First-principles data

RPBE gives Mn at the [1-10]-tilt Σ11 (113) symmetric grain boundary in fcc Rh (1.19 at/nm² of solute) (remark: the same calculation in r2SCAN missed its lab check) a minimum segregation energy over all sites, relative to the most stable bulk Rh site (negative if bound) of -0.06 eV.
r²SCAN+rVV10 predicts that tetragonal (P42/nmc) ZrO2 with Sn on 6.25% of the cation sites and uncompensated vacancies on 3.12% of the O sites (stress-free, one quasi-random Zr30Sn2O62 cell) has a volume per cation of 33.72 Å3.
ωB97X-D3(BJ) predicts that the saddle point for the gas-phase NiCl2 + Si2H6 → NiHCl + SiH3SiH2Cl ligand-exchange reaction (S = 1 pathway) has a r_Ni–Cl (breaking bond) of 2.32 angstrom, a Mayer bond order (MBO) of the Ni–Cl bond being broken of 0.52, a r_Si–H (breaking bond) of 1.76 angstrom, a Mayer bond order (MBO) of the Si–H bond being broken of 0.42, a r(Ni–H) for the bond being formed of 1.62 angstrom and a Ni–H Mayer bond order (forming bond) of 0.51.
HSE06 on r²SCAN geometries gives an O atom (bonded to 2 Ga and 1 Zn at 1.82 to 2.02 Å) in amorphous InGaZnO_x (In/Ga/Zn molar ratio 2/1/3) (pristine, quenched model 1) (remark: such values missed their lab check; a learned potential made the glass) a ¹⁷O C_Q of 4.96 MHz.